W2B3(100) surface (space group Imm2), 4.5 Å film / r²SCAN / electronic density of states near the Fermi level (within about 0.2 eV): 0.371 states/eV per atom